Calculated properties

When monolayer GaSe-type AlS on a polar monolayer of CuInP2S6 (√3×√3 on 1×1 cells, rotated by 30°, the polar layer strained to fit, the polar layer's dipole away from GaSe-type AlS, which lies on its side without the Cu) is calculated with r2SCAN+rVV10 (remark: not checked against measurements), the valence band edge of GaSe-type AlS relative to the vacuum below the polar layer is -5.886 eV, the conduction band offset (GaSe-type AlS's edge minus the polar layer's) is 0.569 eV and the conduction band edge of GaSe-type AlS relative to the vacuum below the polar layer is -3.546 eV.